First-principles data

Q: What does r2SCAN give for B substituting for N in monoclinic Al3YN4 (Cm) (ordered alloy, Wyckoff position 2a, neighbors: 2 Al + 2 Y, mean distance 1.99 Å)?
A: The d_min(B–N), q = +5 is 1.51 Å, the off-center distance of the B dopant, charge state +5 is 2.84 Å, the d_min(B–N), q = +4 is 1.52 Å, the off-center distance of the B dopant, charge state +4 is 2.74 Å, the d_min(B–N), q = +2 is 1.32 Å and the off-center distance of the B dopant, charge state +2 is 2.35 Å.

Q: What does DD-RSH-CAM give for B substituting for Si in α-Si3N4 (6c Wyckoff site, 4 N neighbors, mean distance 1.73 Å) (remark: this charge state isn't settled)?
A: The d_min(B–N), q = +1 is 1.55 Å, the off-center distance of the B dopant, charge state +1 is 0.10 Å, the d_min(B–N), q = 0 is 1.58 Å, the off-center distance of the B dopant, charge state 0 is 0.09 Å, the d_min(B–N), q = -1 is 1.60 Å and the off-center distance of the B dopant, charge state -1 is 0.01 Å.